{"compound": "perovskite YFeO3", "method": "r2SCAN+rVV10", "E_form [eV atom⁻¹]": -2.87}
{"compound": "BaCu2O2", "space_group": "P-3m1, No. 164", "method": "r2SCAN meta-GGA", "E_form [eV atom⁻¹]": -1.32}
{"compound": "NaYSn", "space_group": "P63/mmc", "method": "GGA-PBE", "E_form [eV atom⁻¹]": -0.50}
{"compound": "Rb2FeF5", "space_group": "Pnma", "method": "r2SCAN+U", "E_form [eV atom⁻¹]": -2.92}
{"compound": "Ca2MnGaO5", "space_group": "Ima2", "method": "r2SCAN+U", "E_form [eV atom⁻¹]": -2.69}
{"compound": "CaNiO3", "space_group": "C2/c, No. 15", "system": "nonmagnetic calculation", "method": "r2SCAN+U", "E_form [eV atom⁻¹]": -1.81}
{"compound": "Pb3Ta2Sb2O13", "space_group": "Cm", "method": "r2SCAN meta-GGA", "E_form [eV atom⁻¹]": -2.09}
{"compound": "KPtP", "space_group": "P213", "method": "r2SCAN meta-GGA", "E_form [eV atom⁻¹]": -0.76}